Computed values

Si–O bond cleavage by aqueous F⁻ in Si(OH)3-OGe(OH)3 (a cluster model of SiGe oxide), with 3 extra explicit water molecules and 1 M etchant, via an associative route | ωB97M-V/C-PCM//B3LYP-D4 (remark: this method missed its lab check; the change with temperature is unreliable) | log10 of the Eyring rate constant per bond (s⁻¹) at 80 °C and 1 M etchant 4.7
Cu2Al3 in P-3m1, Al self-interstitial (Al_i) | RPBE + transition-state theory with r2SCAN vibrations (remark: the same calculation in r2SCAN missed its lab check on diffusion in compounds) | log₁₀ of the defect's own diffusivity parallel to c (cm²/s, not multiplied by defect concentration) at 300 °C -6.0
amorphous indium-gallium oxide (1:2 In:Ga), Ga atom (bonded to 4 O; 2.62 Å from the defect) at interstitial H (charge +1; as a hydroxyl; nearest metals Ga at 2.4 Å, In at 2.5 Å, Ga at 2.6 Å, In at 2.7 Å and Ga at 2.8 Å) | LAK on r2SCAN geometries (remark: such values missed their lab check; a learned potential made the glass) | quadrupole interaction constant C_Q of the ⁷¹Ga nucleus -12.7 MHz
otherwise H-covered Si(001)-2×1 with unrebonded SB steps, reaction GeCl2(g) → GeCl2* (addition to dangling bonds; the Ge atom bridges the two sites) at two neighbouring atoms of a step's edge (bare Si and bare Si), 4.73 nm² cell | r2SCAN+rVV10 | length of the shorter of the two newly formed Ge–Si bonds in the product 2.55 angstrom | length of the longer of the two newly formed Ge–Si bonds in the product 2.55 angstrom
the aqueous equilibrium [TaO(OH)4(H2O)]⁻ + C6H6O2 ⇌ [TaO(C6H4O2)(OH)2(H2O)]⁻ + 2 H2O, ligand, in any protonation state: catecholate | PBE0-D3(BJ)/SMD//B3LYP-D4 with 12 explicit outer waters (remark: not checked against measurements, and ωB97M-V/SMD's mean absolute error on binding constants is 1.8 log units) | log K at 25 °C 10.1
Si0.5Ge0.5(100)-(2×1), with one H on each dimer atom, reaction Ge-H* + SiH4 → Ge-SiH3* + H2, 1.22 nm² cell, gas at 10 Pa | transition-state theory on optB88-vdW//r2SCAN+rVV10 (remark: r2SCAN+rVV10 missed its lab check on sticking probabilities; one random arrangement of the alloy) | Arrhenius parameter Ea for the rate constant from the adsorbed state at 250 °C 1.84 eV | log10(k/s⁻¹) from the adsorbed state at 250 °C -5.7 | log10 kr (reverse reaction, kr in s⁻¹) at 250 °C -9.6 | log10 γ (γ = reaction probability per collision) at 250 °C -18.0
β-Si3N4(0001) with 6.0 OH and 6.0 NH per nm², reaction OH* + BuSH → SBu* + H2O (BuSH = butanethiol), 1.50 nm² cell, gas at 10 Pa | transition-state theory on rev-vdW-DF2//r2SCAN+rVV10 (remark: not checked against measurements; the slab has a lower form) | Arrhenius activation energy for desorption of the gaseous product at 250 °C 0.34 eV | 250 °C desorption rate constant of the gaseous product, as log10(k/s⁻¹) 12.8
reaction Rh(Me-amd)* → Rh* + Me-amd* on Rh(111), Me-amd: N,N'-dimethylacetamidinate | harmonic transition-state theory on rev-vdW-DF2 (remark: this method missed its lab check on barriers; the saddle has no imaginary mode on a rigid slab) | log10 kf(200 °C) in s⁻¹ 11.7 | log10 kf(300 °C) in s⁻¹ 11.9 | log10 kf(400 °C) in s⁻¹ 12.0 | log10 kb (s⁻¹ per site, unit coverages) at 300 °C 11.5
gas-phase reaction CoCp(CO) + SiF(OH)(OSiH3)2 → CoH(OSiF(OSiH3)2)Cp(CO), second reactant: a molecular model of a silanol beside a fluoride; surface modeled: silica | r2SCAN-D4//ωB97X-D3(BJ) (remark: not checked against measurements) | activation enthalpy ΔH‡ at 298 K for the singlet pathway from isolated reactants 28.4 kJ mol⁻¹
SiBr2Cl2* → SiBr2Cl* + Cl* on the Mo/Si-terminated (110) surface of tetragonal MoSi2 | harmonic transition-state theory on optB88-vdW//rev-vdW-DF2 (remark: the same calculation in rev-vdW-DF2 missed its lab check on barriers; the barrier may be too low, as DFT didn't follow the whole path) | log10 kf(200 °C) in s⁻¹ 8.8 | log10 kf(300 °C) in s⁻¹ 9.4 | log10 kf(400 °C) in s⁻¹ 9.9 | log10 kb (s⁻¹ per site, unit coverages) at 300 °C 4.2 | log10 of the reactive sticking coefficient at 300 °C 0.0
SnH2(SiH3) + H channel of gas-phase SnH3(SiH3) dissociation | ωB97M-V//ωB97X-D3(BJ) (remark: not checked against measurements) | dissociation energy at 0 K 3.14 eV
OH-terminated amorphous SiO2 (4.1 OH nm⁻²), C atom (in C6H16N, which has no bond to the surface; bonded to 2 H, N and C; one of 3 alike) of reacted NEt3 (turned into C6H16N (with H from the slab, with no bond to the surface)), surface coverage 0.69 nm⁻² | HSE06 ΔSCF on r2SCAN+rVV10 geometries (remark: its lab check passed, but had no case like this; one small patch, and a learned potential made the glass; the surface is metastable, as it has a lower form; other products may be lower) | BE(C 1s) relative to E_vac of the surface prior to adsorption (single-line experimental calibration) 291.86 eV
polar orthorhombic (Pca21) Hf0.5Zr0.5O2 with La on 12.5% of the cation sites and compensating vacancies on 3.12% of the O sites, stress-free, one quasi-random Hf14Zr14La4O62 cell, uniform polarization reversal with oxygen crossing the cation planes, through Pbcm | r2SCAN+rVV10 (remark: includes an atom's hop to another site) | cell volume per cation at the saddle point 34.57 Å3 | calculated E_gap (at the transition state) 3.33 eV
gaseous Se(CF3), name: (trifluoromethyl)selenium | ωB97M-V//ωB97X-D3(BJ) | Se 4p character of the orbital vacated on vertical ionization 95 % | root-mean-square (RMS) radius of the orbital from which the electron is removed in vertical ionization 1.4 angstrom
surface reaction CH3OH_ads → CH2OH_ads + H_ads on single-crystal Mo(321) | rev-vdW-DF2 | d(C–H) at the transition state for the bond being cleaved 1.49 angstrom | imaginary frequency of the transition state (magnitude, rigid slab) 1009 cm-1 | net charge on the adsorbate at the saddle point (Bader partitioning) -0.35 e | ZPE correction to the forward barrier -0.17 eV
aqueous-phase [Ru(C2H3N3)(OH)(H2O)4]2+, octahedral, doublet, ligand bound by 1 ring N, protonated at ring N; ligand, in any protonation state: 1,2,4-triazole | B3LYP-D4/C-PCM with no outer waters | bond distance d(O–H) for the H with the most positive atomic charge 0.973 angstrom | zero-point vibrational energy (ZPVE) 470.0 kJ mol⁻¹ | coordination number of the Ru center 6
yttrium–gold neutral-atom pair in isolation, lowest-energy spin-unrestricted solution found | scalar-relativistic r2SCAN | spin-squared expectation value ⟨S²⟩ at 1.4 Å 2.01 | spin-squared expectation value ⟨S²⟩ at 1.5 Å 2.01 | spin-squared expectation value ⟨S²⟩ at 1.6 Å 2.01 | spin-squared expectation value ⟨S²⟩ at 1.8 Å 0.66 | spin-squared expectation value ⟨S²⟩ at 2 Å 0.63 | spin-squared expectation value ⟨S²⟩ at 2.2 Å 0.64
CH3C(C)C(CH)CH3* fragmentation step giving CH3C(C)CCH3* + CH* on an Ru(0001) slab | r2SCAN+rVV10//rev-vdW-DF2 (remark: not checked against measurements) | reaction energy for separately adsorbed reactants and products -0.07 eV
a 2-atom Ti cluster on bare AlN(10-10), lowest form found, unreacted with the surface | r2SCAN+rVV10 (remark: this method missed its lab check; a much lower form may have been missed) | binding energy per atom relative to isolated adatoms (positive = bound) -0.12 eV | E_detach (one atom to an isolated adatom) -0.24 eV | ΔE per atom relative to bulk metal 1.34 eV | Eb/n relative to isolated gas-phase atoms (positive = bound) 3.53 eV
pristine monolayer hexagonal BN (h-BN), free-standing, with a single vanadium atom on it | RPBE on r2SCAN+rVV10 geometries (remark: not checked against measurements; assumes that the spin changes freely) | through-plane migration barrier across the sheet from the landing site 4.61 eV
the gas-phase reaction Al(OtBu)3 → Al(OH)(OtBu)2 + Me2C=CH2 | ωB97M(2)//PBE0-D3(BJ) (remark: not checked against measurements) | reaction enthalpy change, ΔH_rxn (298 K) 64.0 kJ mol⁻¹
Mg on Hf's site in a stack of monoclinic HfO2(010) between TiN(001) electrodes with 3.7 more O per nm², 3.2 Å from the electrode's outer plane at interface 1, in the monoclinic HfO2, at a site bonded to 6 O, 9.4×10¹³ per cm² | LAK (remark: one site in one model; only its sign was checked against measurements) | ΔΦe, positive for increasing effective work function 0.22 eV
a vacancy of Te beside a vacancy of Te across the layer in free-standing monolayer 2H-WTe2 | rev-vdW-DF2 (remark: such values missed their lab check) | trap level Et − Ev (0/-) 1.13 eV | trap depth Ec − Et (0/-) -0.04 eV | position of the 0/-1 defect transition level relative to E_vac -3.76 eV | trap level Et − Ev (-/2-) 1.59 eV | trap depth Ec − Et (-/2-) -0.49 eV | position of the -1/-2 defect transition level relative to E_vac -3.31 eV
Ir in Fm-3m, Nb on Ir's site | LAK + defect scattering theory (remark: spin-orbit coupling would change it) | Δρ0/c in the dilute limit 2.69 μΩ cm per at.%